Computed values

compound & symmetry & system & method & average nearest-neighbour interatomic distance [Å] & distance between the top and bottom atomic planes of the slab [Å] & smallest interatomic separation [Å] \\
\hline
Pd$_{2}$TeSe$_{6}$ & P$\bar{3}$1m & (0001) facet, 14.5 Å film & DFT (PBEsol) & 2.568 & 12.33 & 2.522 \\
KAsSeO$_{6}$ & P312 & (11$\bar{2}$0) facet, 7.3 Å film & hybrid DFT (HSE06) & 1.837 & 7.229 & 1.605 \\
BaSrAgBi & F-43m & (110) surface, 11.5 Å film & hybrid DFT (HSE06) & 3.478 & 8.901 & 3.381 \\
BaPd$_{2}$Ga & R$\bar{3}$m & (11$\bar{2}$0) facet, 6.6 Å film & DFT (r2SCAN) & 2.695 & 4.834 & 2.515 \\